Simulation summary

According to DFT (PBEsol), Mn3Si [Fm-3m] (remark: doubtful) has a formation enthalpy of -0.39 eV/atom. Experimentally, it has a formation enthalpy of -25.6 kcal/mol (298 K).
At the PET-OMat-S (machine-learned potential) level, MgCo3Ni3Sn6 [Cmm2, no. 35] shows a volume of 16.5 Å³ per atom.
At the DFT (PBEsol) level, hcp Pb [P63/mmc] shows a lowest q = 0 optical phonon frequency ν_opt (minus sign if imaginary) of 26.90 cm⁻¹.
At the revPBE level, Ni7Ru [Fm-3m, no. 225] shows a spin polarization ratio near the Fermi energy of -45.26 % and a largest local spin magnetic moment μ_spin of 0.781 μ_B.